Crystal  Space group  Case  measured  Theory  Remark  Result
ScInN2  P4/mmm  -  -  WC+SOC  doubtful  mh* (harmonic average over directions) 0.530 m₀
SnGe2SiO8  C2/m  +1% uniaxial strain along [001]  -  DFT-PBEsol  -  mh* (harmonic average over directions) 1.371 m₀; strain energy 0.546 meV/atom; σ_uniaxial (tensile > 0) 2.044 GPa
tetragonal ordered In0.5Al0.5P  P-4m2  -1% uniaxial deformation along [001]  -  DFT-PBEsol  -  mh* (harmonic average over directions) 0.248 m₀; strain energy 0.466 meV/atom; σ_uniaxial (tensile > 0) -0.645 GPa
BaSrTi2O6  Pm  +3% uniaxial strain along [100]  -  DFT-PBE  doubtful  mh* (harmonic average over directions) 1.271 m₀
trigonal CSi  P3m1  +3% uniaxial deformation along [0001]  unstrained CSi (6H, P63mc): hole mass = 1 m_e (single overall value)  RPBE  -  mh* (harmonic average over directions) 0.606 m₀
chalcopyrite MgSiP2  I-42d  +1.6% uniaxial strain along [001]  -  DFT-PBE  -  mh* (harmonic average over directions) 0.345 m₀; strain energy 0.630 meV/atom; σ_uniaxial (tensile > 0) 0.643 GPa
orthorhombic Mg4SSeTe2  Amm2  -  -  DFT (LDA)  -  mh* (harmonic average over directions) 0.406 m₀; ΔE vs. Pmm2 order 1.916 meV/atom
orthorhombic GeO6Si2  C222  in the SnSi2O6 lattice  -  mBJ  doubtful  mh* (harmonic average over directions) 4.118 m₀
hexagonal Ba3O9PbTa2  P6_3/mmc  -  -  DFT-r2SCAN  -  mh* (harmonic average over directions) 0.919 m₀
rhombohedral CdMgO6Sn2  R3  -  -  DFT (LDA)  -  mh* (harmonic average over directions) 2.054 m₀
monoclinic InNbO8TaY  P2  -  -  mBJ  -  mh* (harmonic average over directions) 2.357 m₀
rhombohedral ordered Ge1.5Sn1.5N4  R-3m  +2% (11-20) biaxial strain  -  DFT-PBEsol  doubtful: the gap is so narrow that the bands may be inverted  mh* (harmonic average over directions) 0.721 m₀
Mo3WS8  Pmm2  -  -  GLLB-SC  -  mh* (harmonic average over directions) 0.687 m₀
BaSrSb4O12  P2/m  -2.25% biaxial strain in the (001) plane, other dimensions held  -  DFT-PBE  doubtful  mh* (harmonic average over directions) 2.463 m₀
Mg2ZnS2Se  Cm  -  -  DFT (LDA)  doubtful  mh* (harmonic average over directions) 0.504 m₀
SnGeSi2O8  Cmm2  -  -  DFT-PBE  -  mh* (harmonic average over directions) 1.448 m₀
wurtzite MgO  P6_3mc  -  -  PW91  -  mh* (harmonic average over directions) 1.032 m₀
Cd5S3Se2  R3m  +3% biaxial strain in the (0001) plane  -  DFT-PBEsol  -  mh* (harmonic average over directions) 0.216 m₀; strain energy 12.62 meV/atom; mean in-plane stress (negative in compression) 2.687 GPa
trigonal ordered AlP0.5As0.5  P3m1  applied [1-100]–[0001] shear of +1.2%  -  mBJ  -  mh* (harmonic average over directions) 0.399 m₀
monoclinic ordered Ga0.125Al0.875N  Cm  -  -  DFT-PBEsol  -  mh* (harmonic average over directions) 0.725 m₀
rhombohedral ordered Mg0.4Zn0.6S  R3m  +1.5% (0001) biaxial strain  -  DFT-PBEsol  -  mh* (harmonic average over directions) 0.542 m₀; strain energy 3.402 meV/atom; mean in-plane stress (negative in compression) 1.863 GPa
orthorhombic LiScSe2  Pna2_1  in the LiInSe2 lattice  -  DFT-r2SCAN  doubtful  mh* (harmonic average over directions) 2.367 m₀
hexagonal AgF3Li2  P6_3/mcm  -  -  WC  doubtful  mh* (harmonic average over directions) 1.248 m₀
trigonal ordered Sc0.5Ga0.5N  P3m1  (11-20) plane strained biaxially by +3%, remaining dimensions unchanged  -  DFT-PBE  doubtful  mh* (harmonic average over directions) 0.967 m₀